{"formula": "TaCo2Al3", "sg": "P4/mmm", "xc": "DFT (LDA)", "average DOS within approximately ±0.4 eV of the Fermi level [states/eV per atom]": 0.498}
{"formula": "CaLaPd", "sg": "I4mm, No. 107", "xc": "BLYP", "theoretical band gap [eV]": 0.00}
{"formula": "β-LiAl", "case": "(110)-plane biaxial strain: +0.75%", "xc": "PET-MAD-S 1.6 (machine-learned potential)", "average volume per atom [A^3/atom]": 16.1}
{"formula": "Al5P2As2Sb", "sg": "R3m", "xc": "DFT (LDA)", "average volume per atom [A^3/atom]": 22.5}